We ran DFT-LDA on the (110) surface plane of face-centered cubic cobalt (t_film = 6.2 Å) and found that its net spin moment is 1.67 Bohr magnetons per atom.
When Co1 Fe5 Pd3 Rh1 [#99] is calculated with GGA-PBE, the net spin moment is 1.79 Bohr magnetons per atom.
When CaCu5-type lanthanum pentanickel is calculated with r²SCAN, the net spin moment is 0.30 Bohr magnetons per atom.
When the (110) surface plane of Au4 Mn1 [#87] (t_film = 13.7 Å) is calculated with GGA-PBEsol, the net spin moment is 0.85 Bohr magnetons per atom.